First-principles data

C$_{4}$H$_{7}$NO$_{4}$ (solvent: water) (singlet, closed by a hydrogen bond from an acidic OH to another of its oxygens, protonated at amine N and carboxyl O; ligand, in any protonation state: L-aspartate) was studied in ωB97M-V/SMD//B3LYP-D4 with no outer waters, where its intrinsic atomic orbital charge on the most negative donor atom equals -0.69 e and its intrinsic atomic orbital charge on the most positive H equals 0.391 e.